HSE06-D3(BJ)//r2SCAN+rVV10 run on amorphous Al2O3 with 7.2 OH per nm², Mo(CO)6 adsorbed on a full inhibitor layer of butylphosphonic acid (bound by BuPO3H2 + OH* → PC4H10O3* + H2O; 5.4 per nm²), 1.11 nm² cell (remark: not checked against measurements; one patch of a glass that a learned potential made; the reference layer relaxed to a lower form; the slab has a lower form) finished: energy of molecular adsorption, with negative values meaning bound = -0.49 eV